Simulation summary

Q: What does r2SCAN+rVV10 give for FeRuSi2 (P4/mmm) (remark: doubtful: it includes the strain energy of another functional's geometry)?
A: The excess enthalpy over a mechanical mixture of Pm-3m FeSi and Pm-3m RuSi is 78.10 meV per atom.